Simulation summary

Calculations on Fm-3m RbI(100)/R-3c Al<sub>2</sub>O<sub>3</sub>(11-23) with r2SCAN+rVV10 with HSE06 band edges yield a valence band discontinuity ΔE<sub>v</sub> (positive if higher in the film) of 0.993 eV and a conduction band discontinuity ΔE<sub>c</sub> (positive if higher in the film) of -2.60 eV. Calculations on Fm-3m SrO(100) on Ia-3 Gd2O3(110) with r2SCAN+rVV10 with HSE06 band edges (remark: 4f levels left out) yield a valence band discontinuity ΔE<sub>v</sub> (positive if higher in the film) of 0.318 eV and a conduction band discontinuity ΔE<sub>c</sub> (positive if higher in the film) of -0.299 eV. Calculations on Al<sub>2</sub>O<sub>3</sub> on a 4H-SiC substrate with dielectric-dependent PBE0 (remark: a learned potential made the glass) yield a theoretical E<sub>g</sub>,ins of 7.25 eV. With r2SCAN+rVV10 with HSE06 band edges, we obtain for I4<sub>1</sub>/amd WB(001) on a C2/m MnPS<sub>3</sub>(001) substrate (remark: this method failed a lab check: a barrier's change between two metals on one substrate) an electron injection barrier of 1.38 eV and a hole injection barrier of 1.61 eV. With r2SCAN+rVV10, we obtain for I4/mmm In(101) grown on P6<sub>3</sub>/mmc Ti<sub>2</sub>AlN(0001) a work of interfacial separation of 3.08 J/m^2, a shortest interatomic distance across the interface of 2.83 Å and a contact potential of -0.918 eV. Calculations on Im-3m Ta(110) on a C2/c SrGeO<sub>3</sub>(100) substrate, lattice match 3 with r2SCAN+rVV10 with HSE06 band edges (remark: this method failed a lab check: a barrier's change between two metals on one substrate) yield an electron injection barrier of 0.455 eV and a hole injection barrier of 4.81 eV. Calculations on the GaSb–In<sub>0.3125</sub>Al<sub>0.6875</sub>As<sub>0.125</sub>Sb<sub>0.875</sub> heterointerface (substrate: GaSb(001)) with HSE06 + SOC yield a conduction band discontinuity ΔE<sub>c</sub> (positive if higher in the second layer) of 0.482 eV, a valence band discontinuity ΔE<sub>v</sub> (positive if higher in the first layer) of 0.261 eV, a theoretical band gap E<sub>g</sub> of the first layer of 0.589 eV and a theoretical band gap E<sub>g</sub> of the second layer of 1.33 eV. Calculations on the BiOCl/SiH vdW heterojunction with HSE06 with r2SCAN's spin-orbit shift yield a theoretical band gap E<sub>g</sub> of the bottom layer of 2.91 eV and a theoretical band gap E<sub>g</sub> of the top layer of 3.51 eV.